DFT results

Ta3Co2Ga3 (P-62m) by WC → density of electronic states g(E) within roughly 0.2 eV on either side of the Fermi level 0.862 states/eV per atom
Ru3Ni2Cu (P3m1) by PBEsol → density of electronic states g(E) within roughly 0.2 eV on either side of the Fermi level 1.052 states/eV per atom